{"compound": "diffusion of the Ni vacancy along the coincidence interface of Si-terminated NiSi2(111) with N-terminated TiN(111)", "system": "coincidence-site match of 7:12 surface cells, θ = 10.9°, TiN strain -2.8%, -2.8%", "method": "r2SCAN", "remark": "this method missed its lab check; an idealized interface", "defect formation energy at the boundary minus that of the same defect in bulk NiSi2 [eV]": -1.88}